1. β-gallia (#12), In substitutional on Ga, charge-neutral, on the Ga(oct) sublattice: PBEsol interatomic distance r between In and its 5th–6th closest O atoms 2.20 Å, bond-stretching force constant k between In and its 5th through 6th closest O atoms 4.3 eV/Å²